First-principles data

According to r2SCAN, 2H-Ge (+2.4% [11-20] uniaxial strain) has a lowest optical phonon at the zone centre (negative if imaginary) of 55.24 cm⁻¹. According to PET-OMat-S (machine-learned potential), tetragonal Ru$_{2}$NiSi$_{6}$ in I4/mmm has a lowest optical phonon at the zone centre (negative if imaginary) of 95.08 cm⁻¹. According to PET-OMat-S (machine-learned potential), rhombohedral Hf$_{3}$Si$_{3}$N$_{8}$ in R-3m has a lowest optical phonon at the zone centre (negative if imaginary) of -85.94 cm⁻¹. At the PBEsol level, a sheet of MoReS$_{4}$ shows a lowest optical phonon at the zone centre (negative if imaginary) of 114.9 cm⁻¹.